amorphous gallium-zinc oxide (1:1 Ga:Zn), Ga atom (bonded to 4 O; 2.45 Å from the defect) at interstitial H (charge +1; as a hydroxyl; nearest metals Ga at 2.4 Å, Zn at 2.5 Å, Ga at 2.6 Å, Zn at 3.1 Å and Zn at 3.1 Å) | r2SCAN (remark: not checked against measurements; a learned potential made the glass; includes a lasting rearrangement of the glass; without the cell's charged background, about 0.2 eV higher per unit of positive charge; with the core hole its sign may differ) | initial-state Ga 1s binding-energy shift (relative to its element's mean in the defect-free film) -0.32 eV | initial-state Ga 1s binding-energy shift (relative to the same atom without the defect) 0.09 eV
Ga2O3 in the amorphous phase, Ga atom (bonded to 4 O; to 5 O without the defect; 3.98 Å from the defect) at an O vacancy (charge +2; the missing O was bonded to 3 Ga; nearest metals Ga at 2.4 Å, Ga at 2.5 Å, Ga at 2.7 Å, Ga at 3.1 Å and Ga at 3.7 Å) | r2SCAN (remark: not checked against measurements; a learned potential made the glass; includes a lasting rearrangement of the glass; without the cell's charged background, about 0.2 eV higher per unit of positive charge; with the core hole its sign may differ) | initial-state Ga 1s binding-energy shift (relative to its element's mean in the defect-free film) 0.30 eV | initial-state Ga 1s binding-energy shift (relative to the same atom without the defect) 0.12 eV
amorphous mixed oxide of indium, gallium and zinc in the atomic proportions 1:4:1, Ga atom (bonded to 4 O; 3.02 Å from the defect) at an O vacancy holding two H (charge +2; as one H on metal and a hydroxyl; the missing O was bonded to 2 Ga and 1 Zn; nearest metals Ga at 1.9 Å, Ga at 2.2 Å, Zn at 2.6 Å, Ga at 3.0 Å and Ga at 3.6 Å) | r2SCAN (remark: not checked against measurements; a learned potential made the glass; without the cell's charged background, about 0.2 eV higher per unit of positive charge; with the core hole its sign may differ) | initial-state Ga 1s binding-energy shift (relative to its element's mean in the defect-free film) 0.25 eV | initial-state Ga 1s binding-energy shift (relative to the same atom without the defect) 0.33 eV
amorphous gallium-zinc oxide (5:1 Ga:Zn), Ga atom (bonded to 4 O; 3.85 Å from the defect) at an O vacancy (charge +2; the missing O was bonded to 2 Ga and 1 Zn; nearest metals Ga at 2.1 Å, Ga at 2.5 Å, Zn at 2.6 Å, Ga at 2.9 Å and Ga at 3.3 Å) | r2SCAN (remark: not checked against measurements; a learned potential made the glass; includes a lasting rearrangement of the glass; without the cell's charged background, about 0.2 eV higher per unit of positive charge; with the core hole its sign may differ) | initial-state Ga 1s binding-energy shift (relative to its element's mean in the defect-free film) 0.21 eV | initial-state Ga 1s binding-energy shift (relative to the same atom without the defect) 0.04 eV